Simulation summary

| compound | space group | case | method | strain energy [meV per atom] | average in-plane normal stress (+ tensile, − compressive) [GPa] |
|---|---|---|---|---|---|
| lithium zinc nitride (LiZnN) | F-43m | (110)-plane biaxial strain: -0.8% | CHGNet 0.3.0 (machine-learned potential) | 0.616 | -1.329 |